Computed values

We ran DD-r2SCANH with spin-orbit coupling on IrAlSi in Aea2 and found that its excess of the least direct gap over the band gap by DD-r2SCANH is 0.09 eV.
We ran DD-r2SCANH with spin-orbit coupling on Cd2GeSiAs4 in I-4 and found that its excess of the least direct gap over the band gap by DD-r2SCANH is 0.00 eV.
When Sc2O2S in P-3m1 is calculated with DD-r2SCANH, the excess of the least direct gap over the band gap by DD-r2SCANH is 0.79 eV.
We ran DD-r2SCANH with spin-orbit coupling on LaNbO4 in P21 and found that its excess of the least direct gap over the band gap by DD-r2SCANH is 0.02 eV.
We ran DD-r2SCANH with spin-orbit coupling on W4Mo3Te6S8 in P-6 and found that its excess of the least direct gap over the band gap by DD-r2SCANH is 0.00 eV.
When ScSb3Te6 in R-3m is calculated with DD-r2SCANH with spin-orbit coupling, the excess of the least direct gap over the band gap by DD-r2SCANH is 0.10 eV.
When Cs2TiMo3O12 in P321 is calculated with DD-r2SCANH with spin-orbit coupling, the excess of the least direct gap over the band gap by DD-r2SCANH is 0.00 eV.
When AlBO3 (aluminum orthoborate) in P6322 is calculated with DD-r2SCANH, the excess of the least direct gap over the band gap by DD-r2SCANH is 0.44 eV.
We ran DD-r2SCANH with spin-orbit coupling on Mg3CdTe4 in P-43m and found that its excess of the least direct gap over the band gap by DD-r2SCANH is 0.00 eV.
When wurtzite aluminum arsenide is calculated with DD-r2SCANH with spin-orbit coupling, the excess of the least direct gap over the band gap by DD-r2SCANH is 0.21 eV.
We ran DD-r2SCANH on CaV2O6 (calcium metavanadate) in C2/m and found that its excess of the least direct gap over the band gap by DD-r2SCANH is 0.04 eV.
When Rb2SnCl2F2 in Pnma is calculated with DD-r2SCANH with spin-orbit coupling, the excess of the least direct gap over the band gap by DD-r2SCANH is 0.09 eV.
We ran DD-r2SCANH with spin-orbit coupling on AgAlGe2As4 in I-4 and found that its excess of the least direct gap over the band gap by DD-r2SCANH is 0.00 eV.
We ran DD-r2SCANH with spin-orbit coupling on ordered Sn0.25Ge0.5Si0.25 in I-42d and found that its excess of the least direct gap over the band gap by DD-r2SCANH is 0.11 eV.
When baddeleyite-type titanium dioxide in P21/c is calculated with DD-r2SCANH, the excess of the least direct gap over the band gap by DD-r2SCANH is 0.08 eV.
We ran DD-r2SCANH with spin-orbit coupling on GaO (gallium monoxide) in P63/mmc and found that its excess of the least direct gap over the band gap by DD-r2SCANH is 0.21 eV.